1. monoclinic FeNbO₄ (space group P2/c): HSE06, on the structure from r2SCAN+U, of the electrons alone, at long wavelengths index of refraction 2.358, birefringence Δn 0.146